Computed values

Formula  Space group  Case  Theory  Remark  Result
MgO  Fm-3m  Sn on Mg's site, charge +1, spin 1/2, about Oh symmetry, nucleus: Mg with 6 O at 2.09 to 2.11 Å, 5.96 Å from the atom with the most spin, mean of 12 alike  DFT-HSE06  this charge is never the stable one  C_Q(²⁵Mg) 0.18 MHz; atomic spin population (Voronoi partitioning) 0.001 electrons
aqueous oxidation of the Si-H bond of Si(OH)3-H by peracetic acid with HF  -  3 extra explicit H2O, preassociated etchant at 1 mol/L, multistep oxidation  PBE0-D3(BJ)/SMD//B3LYP-D4  this method missed its lab check  relative Gibbs energy of the pre-reactive complex (25 °C, separated reactants as zero) 7.6 kJ mol⁻¹; free energy of activation from the separated reactants to the first transition state at 25 °C (Si–O bond formation with 2 hydrogen transfers) 61.8 kJ mol⁻¹; Gibbs free energy of the intermediate (adduct) relative to the separated reactants at 25 °C 54.7 kJ mol⁻¹; ΔG(isolated reactants → TS2) at 25 °C (H-O forms while Si-H and O-O break in TS2) 80.2 kJ mol⁻¹; ΔG(separated reactants → product complex) at 25 °C -458.4 kJ mol⁻¹